Compound	Symmetry	Theory	Result
V₄Mo₂O₁₃	P1	r2SCAN+U	magnetic moment 0.3 μB/atom
Ba₂MnZrTe₅	Cmc2₁	r2SCAN+rVV10	atomic volume 34 Å³/atom